DFT results

Task: estimate the r²SCAN+rVV10 result for a shorted capacitor of polar (Pca21) Hf0.5Zr0.5O2 (001) between W(110) electrodes (8 cation planes thick, ordered alloy, bcc W strained to fit the film, single domain, polarization counted from cubic fluorite, with Sn in place of all the outermost cations at its top interface, polarized away from the top interface) (remark: not checked against measurements).
Answer: bulk value of the average out-of-plane cation–anion polar shift 0.29 Å

Task: estimate the r²SCAN+rVV10 result for a short-circuited TiN(111)/ZnO(0001)/TiN(111) capacitor with a wurtzite film and Ti-terminated electrodes (8 cation layers thick, rock-salt TiN strained to match the film, single domain) (remark: not checked against measurements).
Answer: bulk value of the average out-of-plane cation–anion polar shift 0.63 Å

Q: What does r²SCAN+rVV10 give for a shorted capacitor of wurtzite Al0.67Sc0.33N (0001) on Mo(110) and under Ti-ended TiN(111) (8 cation planes thick, ordered alloy with zigzag chains of the rarer cation, bcc Mo and rock-salt TiN strained to fit the film, abrupt single-domain model, polarized away from the top interface) (remark: not checked against measurements)?
A: The bulk value of the average out-of-plane cation–anion polar shift is 0.50 Å.